Au on Si's site next to C on Si's site in diamond cubic Si (Fd-3m) (charge -1, spin 1, about C3v symmetry, nucleus: Si with 4 Si at 2.36 to 2.37 Å, 5.97 Å from the atom with the most spin, mean of 6 alike) was studied in DD-PBE0 on HSE06 geometries (remark: the isotropic part lacks core polarization), where its ²⁹Si isotropic hyperfine coupling constant equals -14.3 MHz and its A_dip(²⁹Si) (A∥ = A_iso + 2A_dip) equals -2.19 MHz.